We ran rev-vdW-DF2 on CH3C(O)CHCCHCH/Ir(111) and found that its Bader net charge Q_ads is -0.59 e, its work function change upon adsorption at one adsorbate per 1.03 nm² is -1.43 eV and its highest adsorbate normal-mode frequency (harmonic approximation) is 3062 cm^-1.
We ran rev-vdW-DF2 on CH3CH2C(O)CHCHCHCH/Ru(0001) and found that its Bader net charge Q_ads is -0.93 e, its work function change upon adsorption at one adsorbate per 1.02 nm² is -1.04 eV and its highest adsorbate normal-mode frequency (harmonic approximation) is 3050 cm^-1.
We ran rev-vdW-DF2 on Al(CH3CH(CH2)CH3) adsorbed on Al-terminated θ-CuAl2(001) and found that its Bader net charge Q_ads is 0.34 e, its work function change upon adsorption at one adsorbate per 1.46 nm² is -0.08 eV and its highest adsorbate normal-mode frequency (harmonic approximation) is 3001 cm^-1.
When HF on Mo(110) with one threefold-hollow O per two surface Mo atoms in a (2×1) arrangement (coverage 0.89 × 10¹⁴ cm⁻², molecular state) is calculated with r2SCAN+rVV10 (remark: at best metastable, as a reacted form is lower in r2SCAN+rVV10), the sum of the net atomic Bader charges over the adsorbate is -0.03 e and the work function change upon adsorption is -0.04 eV.
We ran rev-vdW-DF2 on AlH(CH3)2 adsorbed on Al-terminated RuAl(100) precovered with 16.7 O per nm² (slab area 1.07 × 10⁻¹⁴ cm² per cell) (remark: the surface itself rearranges; an adsorbed state may be short-lived; it may split as it lands; the layer has a lower arrangement that the search missed) and found that its Bader net charge Q_ads is 0.11 e, its adsorption-induced work function change is -0.40 eV and its highest adsorbate normal-mode frequency (harmonic approximation) is 3014 cm^-1.
We ran r2SCAN+rVV10 on In(NMe2)3 adsorbed on bare bixbyite In2O3(111) (coverage 0.56 × 10¹⁴ cm⁻², molecular state) and found that its sum of the net atomic Bader charges over the adsorbate is 0.20 e and its adsorbate-induced shift of the vacuum level is -0.89 eV.
We ran rev-vdW-DF2 on CH adsorbed on Si-terminated NbSi2(10-12) and found that its Bader net charge Q_ads is -1.71 e, its work function change upon adsorption at one adsorbate per 1.53 nm² is -0.10 eV and its highest adsorbate normal-mode frequency (harmonic approximation) is 3042 cm^-1.
We ran r2SCAN+rVV10 on AlMe3 adsorbed on hydroxylated wurtzite ZnO(0001), with 5.6 bridging OH per nm² (coverage 0.92 × 10¹⁴ cm⁻², molecular state) (remark: partly dissociated, with a bond stretched by over 18%; the slab has an unscreened polarization field; at best metastable, as a reacted form is lower in r2SCAN+rVV10; a bond of the surface opens) and found that its sum of the net atomic Bader charges over the adsorbate is 0.48 e and its adsorbate-induced shift of the vacuum level is 1.25 eV.
We ran rev-vdW-DF2 on TiCpNCl3 adsorbed on N/Ti-terminated TiN(100) and found that its Bader net charge Q_ads is -1.67 e, its work function change upon adsorption at one adsorbate per 1.34 nm² is 0.86 eV and its highest adsorbate normal-mode frequency (harmonic approximation) is 3169 cm^-1.
We ran r2SCAN+rVV10 on N2O adsorption on fluorinated monoclinic HfO2(001), bridging F coverage 7.6 nm⁻² (coverage 0.95 × 10¹⁴ cm⁻², molecular state) (remark: one of several forms of this termination; the surface is metastable, as it has a lower form) and found that its sum of the net atomic Bader charges over the adsorbate is 0.02 e and its adsorbate-induced shift of the vacuum level is -0.38 eV.
We ran rev-vdW-DF2 on CH2C(C)O/Pt(111) and found that its Bader net charge Q_ads is -0.24 e, its work function change upon adsorption at one adsorbate per 1.29 nm² is 0.17 eV and its highest adsorbate normal-mode frequency (harmonic approximation) is 3009 cm^-1.
When CoSi2(110) slab with Co/Si termination carrying adsorbed Co(CH3NC(CH3)NCH2) is calculated with rev-vdW-DF2, the Bader net charge Q_ads is -1.30 e, the work function change upon adsorption at one adsorbate per 1.21 nm² is -1.20 eV and the highest adsorbate normal-mode frequency (harmonic approximation) is 3075 cm^-1.